Calculated properties

Compound & Symmetry & Theory & Result \\
\hline
monoclinic Sr2Au2Zn & C2/m, no. 12 & r2SCAN meta-GGA & ε″ (interband, 0.5 eV) 87; ε″ (interband, 0.75 eV) 50; ε″ (interband, 1 eV) 27; ε″ (interband, 1.25 eV) 24; ε″ (interband, 1.5 eV) 19; ε″ (interband, 2 eV) 10 \\
hexagonal ZrAlB4 & P6/mmm, no. 191 & r2SCAN meta-GGA & ε″ (interband, 0.5 eV) 11; ε″ (interband, 0.75 eV) 10; ε″ (interband, 1 eV) 12; ε″ (interband, 1.25 eV) 16; ε″ (interband, 1.5 eV) 20; ε″ (interband, 2 eV) 12 \\
orthorhombic Ho3Cu4Sn4 & Immm, no. 71 & r2SCAN meta-GGA & ε″ (interband, 0.5 eV) 33; ε″ (interband, 0.75 eV) 23; ε″ (interband, 1 eV) 18; ε″ (interband, 1.25 eV) 16; ε″ (interband, 1.5 eV) 24; ε″ (interband, 2 eV) 17 \\
orthorhombic CaMg5Rh2 & Immm, no. 71 & r2SCAN meta-GGA & ε″ (interband, 3 eV) 9.0; ε″ (interband, 5 eV) 2.5 \\
monoclinic NbO2 & C2/m, no. 12 & r2SCAN meta-GGA & ε″ (interband, 3 eV) 3.3; ε″ (interband, 5 eV) 2.9 \\
orthorhombic Ba3In8Ge3 & Immm, no. 71 & r2SCAN meta-GGA & ε″ (interband, 0.5 eV) 98; ε″ (interband, 0.75 eV) 65; ε″ (interband, 1 eV) 47; ε″ (interband, 1.25 eV) 36; ε″ (interband, 1.5 eV) 31; ε″ (interband, 2 eV) 24 \\
orthorhombic AcMg2Pt & Cmcm, no. 63 & r2SCAN meta-GGA & ε″ (interband, 0.5 eV) 66; ε″ (interband, 0.75 eV) 50; ε″ (interband, 1 eV) 35; ε″ (interband, 1.25 eV) 24; ε″ (interband, 1.5 eV) 21; ε″ (interband, 2 eV) 19 \\
orthorhombic Pd6PtAu5 & Cmmm, no. 65 & r2SCAN meta-GGA & ε″ (interband, 0.5 eV) 75; ε″ (interband, 0.75 eV) 49; ε″ (interband, 1 eV) 37; ε″ (interband, 1.25 eV) 29; ε″ (interband, 1.5 eV) 24; ε″ (interband, 2 eV) 16 \\
orthorhombic V7Al & Cmmm, no. 65 & r2SCAN meta-GGA & ε″ (interband, 3 eV) 25; ε″ (interband, 5 eV) 8.0 \\
tetragonal TiNbWZn & P4mm, no. 99 & r2SCAN meta-GGA & ε″ (interband, 3 eV) 20; ε″ (interband, 5 eV) 12 \\
orthorhombic Ca3Al2Ge3 & Cmcm, no. 63 & r2SCAN meta-GGA & ε″ (interband, 0.5 eV) 29; ε″ (interband, 0.75 eV) 18; ε″ (interband, 1 eV) 21; ε″ (interband, 1.25 eV) 20; ε″ (interband, 1.5 eV) 15; ε″ (interband, 2 eV) 16 \\
cubic Cu3TiS4 & P-43m, no. 215 & r2SCAN meta-GGA & ε″ (interband, 0.5 eV) 14; ε″ (interband, 0.75 eV) 14; ε″ (interband, 1 eV) 5.9; ε″ (interband, 1.25 eV) 4.1; ε″ (interband, 1.5 eV) 2.4; ε″ (interband, 2 eV) 11 \\
tetragonal LaZrAsO & P4/nmm, no. 129 & r2SCAN meta-GGA & ε″ (interband, 3 eV) 8.6; ε″ (interband, 5 eV) 9.1 \\
Sc5CN4 & I4/m & r2SCAN meta-GGA & ε″ (interband, 0.5 eV) 13; ε″ (interband, 0.75 eV) 2.0; ε″ (interband, 1 eV) 5.3; ε″ (interband, 1.25 eV) 9.9; ε″ (interband, 1.5 eV) 8.8; ε″ (interband, 2 eV) 6.5 \\
LaZn2Al2 & P4/nmm & r2SCAN meta-GGA & ε″ (interband, 0.5 eV) 29; ε″ (interband, 0.75 eV) 25; ε″ (interband, 1 eV) 28; ε″ (interband, 1.25 eV) 30; ε″ (interband, 1.5 eV) 24; ε″ (interband, 2 eV) 26 \\
tetragonal MoCr2Rh5 & I4/mmm, no. 139 & r2SCAN meta-GGA & ε″ (interband, 3 eV) 20; ε″ (interband, 5 eV) 7.3 \\
CaIr2GaSi & P4/nmm & r2SCAN meta-GGA & ε″ (interband, 0.5 eV) 34; ε″ (interband, 0.75 eV) 49; ε″ (interband, 1 eV) 37; ε″ (interband, 1.25 eV) 27; ε″ (interband, 1.5 eV) 22; ε″ (interband, 2 eV) 21 \\
Ti5FeZn4 & P4/mmm & r2SCAN meta-GGA & ε″ (interband, 3 eV) 15; ε″ (interband, 5 eV) 6.5 \\
rhombohedral Sb4Te2Se & R-3m, no. 166 & r2SCAN+rVV10 & ε″ (interband, 0.5 eV) 19; ε″ (interband, 0.75 eV) 19; ε″ (interband, 1 eV) 21; ε″ (interband, 1.25 eV) 25; ε″ (interband, 1.5 eV) 38; ε″ (interband, 2 eV) 44 \\
cubic Rh2ZnGe & Fm-3m, no. 225 & r2SCAN meta-GGA & ε″ (interband, 3 eV) 12; ε″ (interband, 5 eV) 5.8 \\
hexagonal Sc3ZnC2 & P63/mmc, no. 194 & r2SCAN meta-GGA & ε″ (interband, 0.5 eV) 7.3; ε″ (interband, 0.75 eV) 13; ε″ (interband, 1 eV) 18; ε″ (interband, 1.25 eV) 33; ε″ (interband, 1.5 eV) 23; ε″ (interband, 2 eV) 17 \\
monoclinic LaPd3Ga9 & C2/m, no. 12 & r2SCAN meta-GGA & ε″ (interband, 3 eV) 15; ε″ (interband, 5 eV) 8.1 \\
Zr3PtS & Cmcm & r2SCAN meta-GGA & ε″ (interband, 0.5 eV) 62; ε″ (interband, 0.75 eV) 46; ε″ (interband, 1 eV) 31; ε″ (interband, 1.25 eV) 27; ε″ (interband, 1.5 eV) 30; ε″ (interband, 2 eV) 22 \\
hexagonal Zr5Sb3S & P63/mcm, no. 193 & r2SCAN meta-GGA & ε″ (interband, 3 eV) 12; ε″ (interband, 5 eV) 12 \\